Computed values

Ti6Si2B [P-62m] by r2SCAN → 300 K resistivity of 8-nm-wide square nanowires from r2SCAN, corrected for spin-orbit interaction where applicable 18.7 μΩ-cm, Drude momentum relaxation time of electrons at 300 K in r2SCAN, with any spin-orbit coupling correction included 19.6 fs, r2SCAN Ziman electron-phonon resistivity at 77 K, SOC-corrected where applicable 2.29 μΩ-cm, plasma frequency ω_p (r²SCAN, with any spin-orbit correction) 2.99 eV, (1/ρ)(dρ/dT) of the phonon-limited resistivity at 300 K in r2SCAN with any SOC correction 0.415 % per K, maximum-to-minimum directional resistivity ratio from r2SCAN with any spin-orbit coupling correction 4.97